Calculated properties

Task: estimate the rev-vdW-DF2 result for the surface reaction CH3CH(C)NC(CH3)NCH(CH)CH3_ads → CH3CH(CH)NC(CH3)N_ads + CH3CHC_ads over Co(0001) (remark: not checked against measurements).
Answer: ΔE of reaction with adsorbates at infinite separation -0.54 eV

Task: estimate the r2SCAN+rVV10//rev-vdW-DF2 result for H2* → 2 H* on Al/Ni-terminated NiAl(110) (remark: not checked against measurements).
Answer: ΔE of reaction with adsorbates at infinite separation -0.86 eV

Task: estimate the optB88-vdW//r2SCAN+rVV10 result for the reaction Ru(tmm)(CO)3 → C7H5O3Ru* + H* (by C-H scission; Ru(tmm)(CO)3 = tricarbonyl(trimethylenemethane)ruthenium) at a full inhibitor layer of pivalic acid (bound by tBuCOOH → C5H9O2* + ½ H2; 3.8 per nm²) on clean (0001) surface of ruthenium (in-plane cell area 1.57 nm²) (remark: not checked against measurements; the inhibitors move aside, over an unknown barrier).
Answer: E(adsorbed products) − E(separated reactants) 0.32 eV

Q: What does optB88-vdW//rev-vdW-DF2 give for the reaction cyclo[C(CO)CHCHCHCH]* → cyclo[C(C)CHCHCHCH]* + O* on Rh(211) (remark: not checked against measurements)?
A: The ΔE of reaction with adsorbates at infinite separation is -0.14 eV.

Task: estimate the ωB97M-V//r2SCAN+rVV10 result for the reaction O-H* + SiH3(NiPr2) → O-SiH3* + HNiPr2 (SiH3(NiPr2) = (diisopropylamino)silane) on amorphous SiO2 film surface with an areal OH density of 4.1/nm² (in-plane cell area 1.45 nm²) (remark: not checked against measurements; one patch of a glass that a learned potential made; the reference surface relaxed to a lower form; the slab has a lower form).
Answer: E(adsorbed products) − E(separated reactants) -1.19 eV, E(separated products) − E(separated reactants) -0.69 eV and energy required to desorb the gaseous product 0.50 eV

Q: What does r2SCAN+rVV10 give for the reaction N-H* + Hf(NMe2)4 → N-Hf(NMe2)3* + HNMe2 (Hf(NMe2)4 = tetrakis(dimethylamido)hafnium) on NH-terminated TiN(111) (a full NH monolayer on the sites of the next N layer) (in-plane cell area 0.93 nm²) (remark: not checked against measurements; includes a surface proton's move; the gaseous product is hardly bound there)?
A: The E(adsorbed products) − E(separated reactants) is -0.29 eV.

Q: What does r2SCAN+rVV10//rev-vdW-DF2 give for H atom transfer from adsorbed CH3C(CH2)N to the Al-terminated θ-CuAl2(001) surface, leaving CH2C(CH2)N* (remark: not checked against measurements; the surface itself rearranges)?
A: The ΔE of reaction with adsorbates at infinite separation is -0.02 eV.

Task: estimate the r2SCAN+rVV10 result for the reaction Ti(NMe2)4 → TiC8H24N4(H)* (in which the surface's O-H bond parts, with what it took from the surface in brackets; Ti(NMe2)4 = tetrakis(dimethylamido)titanium) on amorphous Al2O3 film surface with an areal OH density of 7.2/nm² (in-plane cell area 1.11 nm²) (remark: not checked against measurements; one patch of a glass that a learned potential made; the slab has a lower form).
Answer: E(adsorbed products) − E(separated reactants) -2.14 eV

Q: What does rev-vdW-DF2 give for splitting of chemisorbed SiF2I into adsorbed SiFI and a fluorine adatom on Si-terminated C54-type TiSi2(111) (remark: not checked against measurements)?
A: The ΔE of reaction with adsorbates at infinite separation is 0.39 eV.

Q: What does r2SCAN+rVV10//rev-vdW-DF2 give for the reaction (EtCp)* + O* → cyclo[C(CHCH3)CHCHCHCH]* + OH* on Ir(211) (remark: not checked against measurements)?
A: The ΔE of reaction with adsorbates at infinite separation is -0.37 eV.

Q: What does r2SCAN+rVV10//rev-vdW-DF2 give for scission of surface-bound Mo(C6H6)(CO) into surface-bound Mo(C6H6) and CO on Mo(110) predosed with O to 8.0 atoms/nm² (slab cell with a surface area of 1.12 nm²) (remark: this method puts whole depositions too far uphill; the layer rearranges into a higher form than its reference, and a lower one may exist)?
A: The ΔE of reaction with adsorbates at infinite separation is 0.55 eV.

Task: estimate the PBE0-D3(BJ) on r2SCAN+rVV10 geometries result for the reaction Si-N + CH3OH → Si-OCH3 + H-N of one molecule with one Si-N bond in hydrogenated amorphous silicon nitride (SiN:H) with 20% H (modelled as Si44N62H26) (at one 1.79 Å bond picked for a low transition state, with the attacked Si bonded to 1 H and 3 N, and the leaving N to 1 H and 2 Si at angles of 119° and 126° to the bond) (remark: the same calculation in r2SCAN+rVV10 missed its lab check on reaction energies; the glass is a bond-switching model; includes a lasting rearrangement of the glass).
Answer: energy of the product minus that of the free molecule plus the empty glass -0.99 eV

Q: What does optB88-vdW//rev-vdW-DF2 give for the reaction Ta(N(CH3)2)3(NH)* → Ta(N(CH3)2)3N* + H* on N-terminated ε-TaN(10-11) (remark: this method puts whole depositions too far uphill)?
A: The ΔE of reaction with adsorbates at infinite separation is -0.71 eV.

Task: estimate the rev-vdW-DF2//r2SCAN+rVV10 result for the reaction Cl* + H* → HCl(g) (recombinative desorption) at neighbouring atoms of two dimers in one row (Ge-Cl and Ge-H) on otherwise hydrogen-terminated germanium (001)-2×1 surface in which the first atom shares its dimer with one tin atom (in-plane supercell area 2.56 nm²) (remark: not checked against measurements).
Answer: reaction energy with products at infinite separation 1.85 eV

Q: What does HSE06-D3(BJ)//r2SCAN+rVV10 give for the reaction H* + H* → H2(g) (recombinative desorption) at the two atoms of one dimer (Si-H and Si-H) on Si-terminated Ge(001)-(2×1), clean apart from the reaction site, with Si as the top atomic layer (in-plane supercell area 2.56 nm²) (remark: not checked against measurements)?
A: The reaction energy with products at infinite separation is 2.05 eV, the reaction energy ΔE before by-product desorption, products adsorbed is 1.97 eV and the energy of desorption of the gaseous product is 0.08 eV.

Task: estimate the optB88-vdW//rev-vdW-DF2 result for SiI3CH2CHCH2* → CH2CHCH2* + SiI3* on Co/Si-terminated CoSi(100) (remark: not checked against measurements).
Answer: ΔE of reaction with adsorbates at infinite separation -1.22 eV